First-principles data

r²SCAN+D3(BJ) gives In2La2SSe5 [Cm] a B0 of 34 GPa.
PBEsol predicts that rubidium sodium yttrium chloride (RbNa2YCl6) [R3] has a B0 of 17 GPa.
PBEsol gives NbRh2Al3 [P4/mmm] a B0 of 186 GPa.
PBEsol gives Hg5STe4 [Imm2] a B0 of 44 GPa.